GeS2 [P41212]
functional: HSE
m_e*: 0.66 mₑ

PdAgCsSe2 [Imm2]
functional: r²SCAN
remark: doubtful: the gap is so narrow that the bands may be inverted
m_e*: 0.31 mₑ

NaCs2P [P6_3/mmc]
functional: LDA
remark: doubtful: it relaxed to a cell whose proportions differ from the given one's by over 8%
m_e*: 0.18 mₑ

GaTlF6 [R-3], +3% biaxial strain in the (0001) plane
functional: GLLB-SC
m_e*: 0.65 mₑ

C2H6Hg2O6Te2 [C2/c], at 6 GPa
functional: rVV10
m_e*: 0.51 mₑ

CsNa2As [Fm-3m]
functional: GGA-PBEsol
m_e*: 0.07 mₑ

VYSe4 [I4_1/a]
functional: HSE
m_e*: 1.30 mₑ

Pb6CdSTe6 [R3m]
functional: r²SCAN
m_e*: 0.18 mₑ

Sr4Sb2O [I4mm]
functional: SCAN
m_e*: 0.24 mₑ

GaZnNO [Pca2_1], +3% uniaxial strain along [100], other dimensions held
functional: GGA-PBEsol
m_e*: 0.15 mₑ

Mg2BaP2O8 [P-3]
functional: GGA-PBEsol
m_e*: 0.50 mₑ

InAlHgS2Te2 [C2]
functional: r²SCAN
m_e*: 0.18 mₑ

InCaBr3 [Pnma]
functional: LDA
m_e*: 0.48 mₑ

C12H8AgN5O3 [C2]
functional: PBEsol+D3(BJ)
m_e*: 2.60 mₑ

Pb2CaB6O12 [R-3], -2.25% biaxial strain in the (0001) plane
functional: GLLB-SC
m_e*: 1.99 mₑ

zirconium molybdate [P-3m1]
functional: AK13
m_e*: 0.96 mₑ

Al2MgGeO6 [R-3]
functional: TASK
m_e*: 0.55 mₑ

N [P63/mmc], at 1.5 GPa
functional: LDA
m_e*: 1.30 mₑ

BiMgKI6 [P312], +1.5% biaxial strain in the (0001) plane, other dimensions held
functional: HSE
remark: doubtful
m_e*: 1.17 mₑ

MgCaRb2Sb2 [P-4m2], on the lattice of Rb2CaMgBi2
functional: r²SCAN
m_e*: 0.18 mₑ

silica [Cc], +4.5% shear strain between [010] and [001]
functional: HSE
m_e*: 0.57 mₑ
experiment: SiO2 (amorphous): electron mass = 0.5 m_e (film, tunnelling effective mass, thermally grown thin oxide, Fowler-Nordheim tunnelling)

AuRbCs4O2S [P4/mmm]
functional: AM05
m_e*: 0.52 mₑ

pyrite-type titanium dioxide [Pa-3]
functional: WC
m_e*: 0.77 mₑ
experiment: TiO2 (anatase, I41/amd): electron mass = 1 m_e (smallest effective mass, slightly oxygen-deficient)

ZrPt2Se6 [C2/m], +2.4% biaxial strain in the (001) plane, other dimensions held
functional: HSE06+D3
m_e*: 0.63 mₑ

NbTaZn4O9 [P3c1]
functional: r²SCAN
m_e*: 0.70 mₑ

Ca3SO6 [R-3]
functional: LAK
m_e*: 0.92 mₑ

BeGa2Te4 [I-4], +1% biaxial strain in the (001) plane
functional: PBEsol+D3(BJ)
m_e*: 0.48 mₑ

BiCu2SbS2F4 [Amm2]
functional: LDA
m_e*: 0.46 mₑ

LiRbGeF6 [P312]
functional: BLYP
m_e*: 0.87 mₑ

Al3Ga5TeSe7 [P3m1], -2.25% biaxial strain in the (0001) plane, other dimensions held
functional: SCAN
remark: doubtful
m_e*: 0.57 mₑ

AuSrO2 [C2/m], -1.5% uniaxial strain along [010]
functional: mBJ
remark: doubtful
m_e*: 1.35 mₑ

Mg4CsPAs2 [P4/mmm]
functional: GGA-PBEsol
m_e*: 0.33 mₑ